{"compound": "α-cristobalite SiO2(101) with 4.9 single silanols per nm²", "system": "band of the antisymmetric C-H stretch of CH2 bonded to two C (one mode per cell) at the reacting site after the step Ru(chd)(CO)3 → Ru(chd)(CO)2* + CO (chd = 1,3-cyclohexadiene), 1.6 nm² cell", "method": "DFT-PBEsol", "remark": "not checked against measurements; the product may have lower forms", "integrated IR absorption intensity per cell, polarised along the surface normal [km/mol]": 1.4}